Simulation summary

[r²SCAN] a-InGaZnO4 (cooling rate 3 K/ps), O atom (bonded to 2 In and 1 Zn at 1.88 to 2.09 Å), non-defective cell, melt-quench realization 8 (remark: such values missed their lab check; a learned potential made the glass): nuclear quadrupole coupling constant C_Q of ¹⁷O = 5.16 MHz, asymmetry parameter η of the electric field gradient tensor = 0.52